Calculated properties

With DFT (LDA), we obtain for tetragonal Mg2TaCu (No. 139) an electronic density of states near the Fermi level (within about 0.2 eV) of 0.579 states/eV per atom.

Calculations on HfCuAl2 (P4/mmm) with optB88-vdW yield an electronic density of states near the Fermi level (within about 0.2 eV) of 0.353 states/eV per atom and a mean Fermi velocity ⟨v_F⟩ of 6.270 10⁵ m/s.

Calculations on ScAg2Zn3 (P6/mmm) with TM yield an electronic density of states near the Fermi level (within about 0.2 eV) of 0.458 states/eV per atom.

With MS0, we obtain for cubic Ca3MgO (No. 221) an electronic density of states near the Fermi level (within about 0.2 eV) of 0.418 states/eV per atom.

With DFT (LDA), we obtain for orthorhombic BaIn2 (No. 74) an electronic density of states near the Fermi level (within about 0.2 eV) of 0.211 states/eV per atom.

With mBEEF, we obtain for FeTaF6 (Fm-3m) an electronic density of states near the Fermi level (within about 0.2 eV) of 0.635 states/eV per atom, a spin polarization near the Fermi level of -100 % and a maximum spin magnetic moment on a single atom of 3.576 Bohr magnetons.

Calculations on In2PdNi (P4/mmm) (+4.5% shear strain between [001] and [100]) with DFT-r2SCAN yield an electronic density of states near the Fermi level (within about 0.2 eV) of 0.379 states/eV per atom, a mean Fermi velocity ⟨v_F⟩ of 8.294 10⁵ m/s, a strain energy per atom of 6.273 meV/atom and a σ_shear of 2.800 GPa.

Calculations on NiCu3 (I4/mmm) with MS-B86bl yield an electronic density of states near the Fermi level (within about 0.2 eV) of 0.458 states/eV per atom and a mean Fermi velocity ⟨v_F⟩ of 5.464 10⁵ m/s.

With LAK, we obtain for TaCu3 (Pm-3m) an electronic density of states near the Fermi level (within about 0.2 eV) of 1.355 states/eV per atom and a mean Fermi velocity ⟨v_F⟩ of 2.565 10⁵ m/s.

Calculations on rhombohedral CuSnS3 (No. 148) with HLE17 yield an electronic density of states near the Fermi level (within about 0.2 eV) of 0.755 states/eV per atom.

With DFT (LDA), we obtain for cubic LiYCu4 (No. 216) an electronic density of states near the Fermi level (within about 0.2 eV) of 0.599 states/eV per atom.

Calculations on orthorhombic Ni2Al (No. 36) (at 10 GPa) with DFT-PBEsol yield an electronic density of states near the Fermi level (within about 0.2 eV) of 0.710 states/eV per atom.

With DFT-PBEsol, we obtain for Ca2Rh3As (R-3m) (+1% biaxial strain in the (0001) plane) an electronic density of states near the Fermi level (within about 0.2 eV) of 0.531 states/eV per atom, a strain energy per atom of 2.403 meV/atom and an average in-plane stress (tensile positive) of 2.161 GPa.

With WC, we obtain for tetragonal ScZrP (No. 129) an electronic density of states near the Fermi level (within about 0.2 eV) of 0.922 states/eV per atom.

Calculations on tetragonal CaPd3B (No. 99) with r2SCAN+rVV10 yield an electronic density of states near the Fermi level (within about 0.2 eV) of 0.342 states/eV per atom.

Calculations on tetragonal SrCa2Cu (No. 99) (on the lattice of SrCa2Au) with HSEsol yield an electronic density of states near the Fermi level (within about 0.2 eV) of 0.804 states/eV per atom and a mean Fermi velocity ⟨v_F⟩ of 3.720 10⁵ m/s.